Q: What does PBEsol give for GeSi₃ in P3m1, No. 156 (+2.4% biaxial strain in (0001), no Poisson relaxation)?
A: The E_strained − E_unstrained is 15.79 meV atom⁻¹ and the mean in-plane normal stress in the tension-positive convention is 4.871 GPa.

Task: estimate the OFR2 result for the Ba-Au-Zn compound BaAuZn₂ in R3m, No. 160.
Answer: DOS within ~0.2 eV of E_F 0.532 states/eV per atom and ⟨v_F⟩ 5.675 10⁵ m/s

Task: estimate the N12 result for Al₃PAsSb in P3m1, No. 156.
Answer: volume 23.3 Å³/atom

Task: estimate the PET-OMAD-S (machine-learned potential) result for strontium nickel fluoride (SrNiF₆) in R3̄m, No. 166 (at a pressure of 4 GPa) (remark: without LO-TO splitting).
Answer: maximum zone-center phonon frequency (no LO-TO splitting) 635 cm^-1

Q: What does rMS-RPBEl give for the Rh-Zn-Ga-Sn compound Rh₆ZnGaSn₄ in P6/mmm, No. 191 (same cell size and shape as Co₆ZnGaSn₄)?
A: The DOS within ~0.4 eV of E_F is 0.561 states/eV per atom.

Q: What does HSE06 give for pyrite-type PbO2 in Pa-3?
A: The E − E(Pnnm) is 61.41 meV atom⁻¹.

Task: estimate the HSE06 result for the Ta-Ti compound Ta₃Ti₅ in P4/mmm, No. 123.
Answer: computed energy gap 0.00 eV

Q: What does r2SCAN give for SnGe7C4 in P3m1 (+1% uniaxial strain along [11-20], other dimensions held)?
A: The DOS within ~0.4 eV of E_F is 0.137 states/eV per atom, the E_strained − E_unstrained is 0.942 meV atom⁻¹ and the uniaxial stress σ (positive in tension) is 1.957 GPa.